Simulation summary

crystal; case; theory; remark; result
Q³ α-cristobalite SiO2(101) surface (4.9 SiOH nm⁻²); band of the Si-O stretch of O bonded to Hf and Si (one mode per cell) at the reacting site after the step Hf-O-H* + InMe3 → Hf-O-InMe2* + CH4 (earlier: HfCl4 binds at O-H and loses Cl as HCl, then H2O replaces the grafted group's Cl with OH, releasing HCl (three times)), 1.6 nm² cell; r2SCAN+rVV10; "such values missed their lab check in r2SCAN+rVV10; the product may have lower forms"; "harmonic frequency 1042 cm^-1; harmonic band position after H → D exchange 1037 cm^-1"
amorphous HfO2 with 6.7 OH per nm²; "N atom (in C6H17HfN2O; bonded to 2 C and Hf; one of 2 alike) of the adsorbed product of the step O-Hf(NEtMe)3* + H2O → O-Hf(NEtMe)2(OH)* + HNEtMe (earlier: Hf(NEtMe)4 binds at O-H and loses NEtMe as HNEtMe), coverage 0.84 per nm²"; r2SCAN ΔSCF on r2SCAN+rVV10 geometries; "its lab check passed, but had no case like this; one small patch, and a learned potential made the glass; the product may have lower forms"; N 1s core ionization energy (relative to the vacuum level of the surface with no adsorbate, calibrated using one experimental peak) 401.69 eV